Computed values

At the r²SCAN level, Na3Ca(BO3)2 [P-3m1] shows a μ_0M_s of 0.076 T and a Fermi-level spin polarization of -100 %.
At the r²SCAN level, Rb3Co(CN)6 [P21/c] shows a b-axis hole effective mass of 17 m_0, a m* of holes at 10° from the c-axis of 20 m_0 and a hole mass 10° off the bc-plane normal of 40 m_0.
According to r²SCAN, Ti2TaIn [P4/mmm] has a Ti 3d contribution to N(EF) in states per eV per Ti atom of 0.80, a Ta 5d contribution to N(EF) in states per eV per Ta atom of 0.55, an In 5s contribution to N(EF) in states per eV per In atom of 0.013 and an In 5p contribution to N(EF) in states per eV per In atom of 0.28.
According to r²SCAN+rVV10, La3YSe4 [Cmmm] has an unscreened free-electron (Drude) plasma energy of 5.18 eV, a smallest principal value of unscreened ħω_p of 5.10 eV, a lowest plasmon energy of 11.54 eV, a −ε′/ε″ (633 nm) of 0.75, an αs (opaque sample) of 40 % and a T_lum (film thickness 10 nm) of 70 %.
According to HSE, C23H15BrO [P21] has a theoretical minimum direct band gap of 3.17 eV and a theoretical band gap with SOC of 3.08 eV.
According to r²SCAN, Sr2Mg3Pd2 [C2/m] has a real relative permittivity (n² − k²) at 633 nm of -10 and an ε2 at 633 nm of 7.4.
According to r²SCAN+rVV10, Pt(SO4)2 [C2/m] has a DOS effective mass md* of the conduction band of 2.9 m_0, a NC (300 K) of 1.3e+20 cm⁻³, a gap to the next-higher conduction band of 0.25 eV, a hole effective mass mh* of 5.4 m_0, a density-of-states mass md* for holes of 7.8 m_0 and a VB effective density of states at room temperature of 5.5e+20 cm⁻³.
At the r²SCAN level, CaYAl3O7 [P21] shows an electron effective mass at 12° from the c axis of 0.49 m_0, an electron effective mass along the b axis of 0.50 m_0 and a me* (12° from a*) of 0.56 m_0.
At the r²SCAN level, Sc8P3Te4Se [R-3m] shows a Bader partial charge averaged over Sc sites of 1.61 e, a Bader partial charge averaged over P sites of -2.03 e, a Bader partial charge averaged over Te sites of -1.31 e and a Bader partial charge averaged over Se sites of -1.53 e.
According to r²SCAN+rVV10, the 119Sn Mössbauer spectrum of Sn6As2Se3S [C2/m] has a ⟨δ⟩ relative to CaSnO3 or SnO2 of 3.24 mm/s.
According to r²SCAN, Ba2CaPt7B2 [R-3m] has a cell volume per atom of 17.9 Å^3/atom.
At the r²SCAN level, K4V2O5S2 [C2/m] shows a DOS effective mass md* of the conduction band of 2.2 m_0, a NC (300 K) of 8.4e+19 cm⁻³, a gap to the next-higher conduction band of 0.65 eV, a hole effective mass mh* of 3.8 m_0, a density-of-states mass md* for holes of 5.7 m_0 and a VB effective density of states at room temperature of 3.4e+20 cm⁻³.
According to r²SCAN, Nb4W3 [Cm] has a density of states at the Fermi energy including spin-orbit interaction of 0.76 per eV per atom and an atomization energy per atom with SOC of 6.91 eV per atom.
According to r²SCAN, Ni9Cu2Ga [P4/mmm] has an imaginary part of the interband dielectric function at 3 eV of 9.7 and an imaginary part of the interband dielectric function at 5 eV of 7.0.
At the r²SCAN shifted to the HSE06 gap with spin–orbit coupling level, Aurivillius-phase CaBi4Ti4O15 [Cmc21] shows an optical absorption edge at 1 μm⁻¹ (direct transitions only) of 4.06 eV, a theoretical optical absorption onset relative to Eg of 0.26 eV, an optical absorption edge at 10 μm⁻¹ (direct transitions only) of 4.34 eV, an α at 589 nm (direct transitions only) of 0.00 per μm and a limiting efficiency of a 0.5-micrometre-thick solar cell based on the direct absorption spectrum of 0.0 %.
According to r²SCAN, SrPt2 [Fd-3m] (remark: metallic, and in good metals electrons carry most of the heat) has an electronic part of the thermal conductivity at room temperature derived from the electrical resistivity via the W–F law of 29 W m-1 K-1, a B/G of 2.41, a longitudinal wave velocity of 3.91 km s⁻¹, a shear-wave speed cs of 2.02 km s⁻¹, a mean acoustic wave velocity of 2.26 km s⁻¹, a Debye temperature θD of 248 K and a minimum lattice thermal conductivity of 0.60 W m-1 K-1.
According to r²SCAN, La2CuZn4Ga3 [P-4m2] has a plasma frequency ωp of 4.55 eV, a root-mean-square Fermi velocity of 6.36 ×10⁵ m/s, a ρ0λ product of 15.8 ×10⁻¹⁶ Ω m², a lowest plasma frequency ωp of 4.34 eV, a largest intraband plasma frequency of 4.65 eV and a product of resistivity and electron mean free path along the most favourable axis of 14.2 ×10⁻¹⁶ Ω m².
At the r²SCAN shifted to the HSE06 gap level, Li2AgPaS4 [P2/m] shows a refractive index at 589 nm at 30° to the c axis of 2.78, a b-axis refractive index at 589 nm of 3.14 and a refractive index n at 13° from [100] (λ = 589 nm) of 3.39.
At the r²SCAN+rVV10 level, C18H12CrF6 [P-1] shows a DOS effective mass md* of the conduction band of 1.7 m_0, a NC (300 K) of 5.3e+19 cm⁻³, a gap to the next-higher conduction band of 0.45 eV, a hole effective mass mh* of 24 m_0, a density-of-states mass md* for holes of 15 m_0 and a VB effective density of states at room temperature of 1.4e+21 cm⁻³.
At the r²SCAN+rVV10 level, SbAsTe3 [Pnma] shows an electron effective mass along the b axis of 0.13 m_0, an electron effective mass along a of 0.39 m_0 and an electron m* (∥ c) of 0.49 m_0.
At the r²SCAN level, Zr3NiAl3Ge2 [P-62m] shows an absolute value of eQV_zz/h at the nickel nucleus of 12.0 MHz, a highest nuclear quadrupole resonance frequency of nickel of 6.01 MHz, a principal component of the electric field gradient at the aluminum site of -1.64 ×10²¹ V/m², an electric field gradient asymmetry η at the aluminum nucleus of 0.70, an absolute value of eQV_zz/h at the aluminum nucleus of 5.80 MHz and a highest nuclear quadrupole resonance frequency of aluminum of 1.61 MHz.
At the r²SCAN+rVV10 shifted to the HSE06 gap level, Mg2Al2Se5 [P-3m1] shows a n⊥c (λ = 589 nm) of 2.47 and a refractive index at 589 nm for light polarized along c of 2.56.
According to r²SCAN+U+rVV10 shifted to the HSE06 gap, PbV(OH)2F3 [P-1] has an optical absorption edge at 1 μm⁻¹ (direct transitions only) of 4.75 eV, a theoretical optical absorption onset relative to Eg of 1.33 eV, an optical absorption edge at 10 μm⁻¹ (direct transitions only) of 5.54 eV, an α at 589 nm (direct transitions only) of 0.00 per μm and a limiting efficiency of a 0.5-micrometre-thick solar cell based on the direct absorption spectrum of 0.4 %.
At the HSE level, YBi2NpO8 [Cmmm] shows a theoretical Eg of 1.63 eV.